First-principles data

Crystal; Case; Theory; Result
the reactant complex of the gas-phase ligand exchange PtH(CH3)(cod) + BH3 → PtH2(cod) + BH2CH3; "singlet; cod: 1,5-cyclooctadiene"; ωB97X-D3(BJ); "entropy at 298 K and 1 bar relative to the separated reactants -162.7 J/(mol K); Pt-B distance (additional bond between the two reactants) 2.26 Å; Pt-B Mayer bond order (additional bond between the two reactants) 0.29; H-B distance (additional bond between the two reactants) 1.30 Å; H-B Mayer bond order (additional bond between the two reactants) 0.62; total Hirshfeld charge on the first reactant's atoms 0.37 e"
intermediate of the gas-phase ligand exchange Cu(hfac)(cod) + BH3 → CuH(cod) + BH2OC(CF3)(CHC(CF3)(O)); "singlet, with both the old and the new bonds; cod: 1,5-cyclooctadiene, hfac: hexafluoroacetylacetonate"; ωB97X-D3(BJ); "entropy at 298 K and 1 bar relative to the separated reactants -153.0 J/(mol K); Cu-B distance (additional bond between the two reactants) 2.30 Å; Cu-B Mayer bond order (additional bond between the two reactants) 0.28; total Hirshfeld charge on the first reactant's atoms 0.33 e"
exit-channel complex of the gas-phase Pt(CH3)2(CO)2 + AlH3 → PtH(CH3)(CO)2 + AlH2(CH3) ligand exchange; singlet spin state; ωB97X-D3(BJ); "entropy at 298 K and 1 bar relative to the separated reactants -131.6 J/(mol K); Pt-Al distance (additional bond between the two reactants) 2.66 Å; Pt-Al Mayer bond order (additional bond between the two reactants) 0.37; total Hirshfeld charge on the first reactant's atoms 0.14 e"
pre-reactive complex for the protonolysis reaction Al(C2H5)(CH3O)2 + CH3OH → Al(CH3O)3 + C2H6 in the gas phase; singlet spin state; ωB97X-D3(BJ); "entropy at 298 K and 1 bar relative to the separated reactants -161.4 J/(mol K); total Hirshfeld charge on the first reactant's atoms -0.28 e"
intermediate complex on the reactant side of the transition state for the gas-phase insertion Ta(CH3)3Cl2 + GeH2 → Ta(GeH2Cl)(CH3)3Cl; singlet spin state; ωB97X-D3(BJ); "entropy at 298 K and 1 bar relative to the separated reactants -187.1 J/(mol K); Ta-H distance (additional bond between the two reactants) 1.96 Å; Ta-H Mayer bond order (additional bond between the two reactants) 0.40; C-Ge distance (additional bond between the two reactants) 2.03 Å; C-Ge Mayer bond order (additional bond between the two reactants) 0.92; total Hirshfeld charge on the first reactant's atoms -0.06 e"
exit-channel complex of the gas-phase IrCl3 + AlI3 → IrCl2I + AlClI2 ligand exchange; triplet spin state; ωB97X-D3(BJ); "entropy at 298 K and 1 bar relative to the separated reactants -183.5 J/(mol K); Ir-Al distance (additional bond between the two reactants) 2.75 Å; Ir-Al Mayer bond order (additional bond between the two reactants) 0.19; Ir-I distance (shorter additional bond between the two reactants) 2.68 Å; Ir-I Mayer bond order (shorter additional bond between the two reactants) 0.52; Ir-I distance (longer additional bond between the two reactants) 2.79 Å"
the reactant complex of the gas-phase ligand exchange MoH(O)2Br + BH3 → MoH2(O)2 + BH2Br; singlet; ωB97X-D3(BJ); "entropy at 298 K and 1 bar relative to the separated reactants -151.5 J/(mol K); Mo-B distance (additional bond between the two reactants) 2.40 Å; Mo-B Mayer bond order (additional bond between the two reactants) 0.25; O-B distance (additional bond between the two reactants) 1.43 Å; O-B Mayer bond order (additional bond between the two reactants) 0.96; total Hirshfeld charge on the first reactant's atoms 0.06 e"
pre-reactive complex for the protonolysis reaction Ti(NH2)3F + NH3 → Ti(NH2)4 + HF in the gas phase; singlet spin state; ωB97X-D3(BJ); "entropy at 298 K and 1 bar relative to the separated reactants -137.1 J/(mol K); total Hirshfeld charge on the first reactant's atoms -0.24 e"
reactant complex of the gas-phase reaction Ir(Me-amd)(CO)2 + SiH2Cl2 → IrH(Me-amd)(SiHCl2)(CO)2 (oxidative addition); "singlet; Me-amd: N,N'-dimethylacetamidinate"; ωB97X-D3(BJ); "entropy at 298 K and 1 bar relative to the separated reactants -168.6 J/(mol K); total Hirshfeld charge on the first reactant's atoms 0.08 e"
reactant complex of the gas-phase protolysis Ru(Me-amd)2(CO)2 + HCOOH → Ru(Me-amd)(HCOO)(CO)2 + HMe-amd; "singlet; HMe-amd: N,N'-dimethylacetamidine, Me-amd: N,N'-dimethylacetamidinate"; ωB97X-D3(BJ); "entropy at 298 K and 1 bar relative to the separated reactants -170.2 J/(mol K); total Hirshfeld charge on the first reactant's atoms 0.12 e"
the reactant complex of the gas-phase protolysis Ti(CH3)Cl3 + HN(CH3)2 → Ti(N(CH3)2)(CH3)Cl2 + HCl; singlet; ωB97X-D3(BJ); "entropy at 298 K and 1 bar relative to the separated reactants -168.3 J/(mol K); total Hirshfeld charge on the first reactant's atoms -0.27 e"
exit-channel complex of the gas-phase RhF6 + SiCl4 → RhClF5 + SiCl3F ligand exchange; quartet electronic state; ωB97X-D3(BJ); "entropy at 298 K and 1 bar relative to the separated reactants -118.5 J/(mol K); total Hirshfeld charge on the first reactant's atoms -0.47 e; net spin population on the first reactant's atoms 2.02"
pre-reactive complex for the protonolysis reaction Ga(CH3)3 + CH3CH2OH → Ga(CH3CH2O)(CH3)2 + CH4 in the gas phase; singlet spin state; ωB97X-D3(BJ); "entropy at 298 K and 1 bar relative to the separated reactants -157.8 J/(mol K); total Hirshfeld charge on the first reactant's atoms -0.23 e"
product complex of the gas-phase ligand exchange Sc(N(CH3)2)3 + SiH2Cl2 → Sc(N(CH3)2)2Cl + SiH2ClN(CH3)2; singlet spin state; ωB97X-D3(BJ); "entropy at 298 K and 1 bar relative to the separated reactants -191.4 J/(mol K); N-Si distance (additional bond between the two reactants) 2.03 Å; N-Si Mayer bond order (additional bond between the two reactants) 0.53; total Hirshfeld charge on the first reactant's atoms 0.39 e"
reactant complex of the gas-phase protolysis MoH2Cp2 + CH3CH(CH3)OH → MoH(CH3CH(CH3)O)Cp2 + H2; singlet spin state; ωB97X-D3(BJ); "entropy at 298 K and 1 bar relative to the separated reactants -167.9 J/(mol K); total Hirshfeld charge on the first reactant's atoms 0.05 e"
intermediate in the gas-phase exchange of ligands between GaH(CH3)2 and AlH3 to give GaH2(CH3) and AlH2(CH3); on the singlet surface, new bonds made with the old ones still present; ωB97X-D3(BJ); "entropy at 298 K and 1 bar relative to the separated reactants -152.8 J/(mol K); Ga-Al distance (additional bond between the two reactants) 2.56 Å; Ga-Al Mayer bond order (additional bond between the two reactants) 0.30; total Hirshfeld charge on the first reactant's atoms 0.08 e"
intermediate complex on the reactant side of the transition state for the gas-phase insertion Al(CH3)2Cl + SiHCl → Al(SiHCl2)(CH3)2; singlet spin state; ωB97X-D3(BJ); "entropy at 298 K and 1 bar relative to the separated reactants -176.9 J/(mol K); Al-Cl distance (additional bond between the two reactants) 2.31 Å; Al-Cl Mayer bond order (additional bond between the two reactants) 0.60; total Hirshfeld charge on the first reactant's atoms 0.01 e"
intermediate in the gas-phase exchange of ligands between WH(O)F3 and BH3 to give WH2(O)F2 and BH2F; on the singlet surface, new bonds made with the old ones still present; ωB97X-D3(BJ) (ωB97X-V for some structures); entropy at 298 K and 1 bar relative to the separated reactants -147.6 J/(mol K)
pre-reactive complex of the gas-phase protonolysis reaction SnCl2 + CH3C(O)OH -> Sn(CH3C(O)O)Cl + HCl; singlet spin state; ωB97X-D3(BJ); "entropy at 298 K and 1 bar relative to the separated reactants -162.2 J/(mol K); total Hirshfeld charge on the first reactant's atoms -0.16 e"
intermediate of the gas-phase reaction Ru(cyclo[CHCHCHCHN])(EtCp) + Si(OH)3(Si(OH)3) → Ru(cyclo[CHCHCHCHN])(Si(OH)3) + Si(OH)3(cyclo[C(CH2CH3)CHCHCHCH]); "singlet, whose only reacting bonds are the old Ru-C and the new Ru-Si; second reactant: a molecular model of an oxygen vacancy, which is an Si-Si bond; surface modeled: silica"; ωB97X-D3(BJ); "entropy at 298 K and 1 bar relative to the separated reactants -218.1 J/(mol K); Ru-Si distance (additional bond between the two reactants) 2.34 Å; Ru-Si Mayer bond order (additional bond between the two reactants) 0.85; total Hirshfeld charge on the first reactant's atoms 0.31 e"
product complex for the gas-phase silylation reaction MoI4 + Si2H6 → Mo(SiH3)I3 + SiH3I; triplet spin state; ωB97X-D3(BJ); "entropy at 298 K and 1 bar relative to the separated reactants -135.6 J/(mol K); total Hirshfeld charge on the first reactant's atoms 0.08 e; net spin population on the first reactant's atoms 1.95"
reactant complex of the gas-phase abstraction Rh(MeCp)(chd) + CH3 → Rh(cyclo[C(CH2)CHCHCHCH])(chd) + CH4; "doublet; chd: 1,3-cyclohexadiene"; ωB97X-D3(BJ); "entropy at 298 K and 1 bar relative to the separated reactants -103.0 J/(mol K); total Hirshfeld charge on the first reactant's atoms 0.00 e; net spin population on the first reactant's atoms 0.03"
the reactant complex of the gas-phase abstraction Al(CH3CH(CH3)O)(CH3)2 + NH2 → Al(CH3CH(CH3)O)(CH2)(CH3) + NH3; doublet; ωB97X-D3(BJ); "entropy at 298 K and 1 bar relative to the separated reactants -140.2 J/(mol K); Al-N distance (additional bond between the two reactants) 1.79 Å; Al-N Mayer bond order (additional bond between the two reactants) 1.16; total Hirshfeld charge on the first reactant's atoms 0.21 e; net spin population on the first reactant's atoms 0.95"